DFT results

ZnPtF6 (R-3)
functional: r²SCAN
average electron effective mass: 2.70 m₀

Zn8AgMg3 (R3m)
functional: r²SCAN
R at λ = 450 nm: 79 %
R at λ = 550 nm: 78 %
R at λ = 633 nm: 75 %
R at λ = 650 nm: 74 %

ZnMnIn4Se8 (P-4)
functional: r²SCAN+rVV10
hole effective mass in the ab plane: 1.5 m₀
hole mass parallel to the c-axis: 1.6 m₀

InAu2Ba3 (P4/mmm)
functional: r²SCAN
atomic volume: 33.9 Å^3/atom

AgNaCl3 (R-3c)
functional: r²SCAN
Ag 4d partial density of states at the Fermi level per eV per Ag atom: 0.57
Cl 3p partial density of states at the Fermi level per eV per Cl atom: 0.34

HfLaBa2O6 (C2/m)
functional: r²SCAN
average volume of barium atoms by Bader partitioning: 24.1 Å³
average volume of lanthanum atoms by Bader partitioning: 17.7 Å³
average volume of hafnium atoms by Bader partitioning: 9.9 Å³
average volume of oxygen atoms by Bader partitioning: 15.2 Å³

NbGaF6 (P312)
functional: HSE06
calculated energy band gap: 4.27 eV

Eu2Cl5 (C2/c)
functional: r²SCAN+rVV10
plasma frequency ω_p: 0.20 eV
rms band velocity at the Fermi level: 0.13 ×10⁵ m/s
ρλ: 181 ×10⁻¹⁶ Ω m²
plasma frequency along the direction where it is lowest: 0.17 eV
ω_p,max: 0.23 eV
ρ × λ (best axis): 140 ×10⁻¹⁶ Ω m²

C4H16Cl6N2Ti (Pnnm)
functional: r²SCAN+rVV10
splitting of the top two valence bands: 0.00 eV

ordered In0.5Al0.5Sb (R3m)
functional: r²SCAN+rVV10
E_f: -0.20 eV atom⁻¹

Ga2Mg8Ge (C2/m)
functional: r²SCAN
rigidity modulus: 20.1 GPa
modulus of elasticity in tension: 52.7 GPa
Poisson's ratio: 0.31
crystallographic density D_x: 2.94 g/cm³
K: 44.7 GPa
universal anisotropic index: 2.8

C10H2Ag4O8 (P2_1/c)
functional: r²SCAN+rVV10
electron effective mass for density of states calculations: 7.1 m₀
300 K effective density of conduction-band states N_C: 4.7e+20 cm⁻³
energy difference between the first and second conduction bands: 0.00 eV
effective hole mass: 2.4 m₀
hole DOS mass m_dh: 2.6 m₀
hole effective density of states (Nv) at room temperature: 1.1e+20 cm⁻³

Ba2HgO2Br2 (C2/m)
functional: r²SCAN+rVV10
electron effective mass for density of states calculations: 0.55 m₀
300 K effective density of conduction-band states N_C: 1e+19 cm⁻³
energy difference between the first and second conduction bands: 1.14 eV
effective hole mass: 5.1 m₀
hole DOS mass m_dh: 13 m₀
hole effective density of states (Nv) at room temperature: 1.1e+21 cm⁻³

C10H6CdN12 (I41/amd)
functional: r²SCAN+rVV10
electron effective mass for density of states calculations: 5.8 m₀
300 K effective density of conduction-band states N_C: 3.5e+20 cm⁻³
energy difference between the first and second conduction bands: 0.00 eV
effective hole mass: 15 m₀
hole DOS mass m_dh: 18 m₀
hole effective density of states (Nv) at room temperature: 1.9e+21 cm⁻³

BiPtSr (I4_1md)
functional: r²SCAN+rVV10
ε″ (interband, 3 eV): 10
ε″ (interband, 5 eV): 5.5

Hf2V4Ge3C3 (C2/c)
functional: r²SCAN
N(E_F) including spin-orbit coupling: 0.59 per eV per atom